Computed values

Ag1 La3 S7 Sn1 (P63) | HSE06+D3 | calculated least direct gap: 3.08 eV | density: 5.33 g/cm³ | energy above competing phases: 2 meV/atom [experiment: density 5.158 g/cm³ (hexagonal, X-ray density)]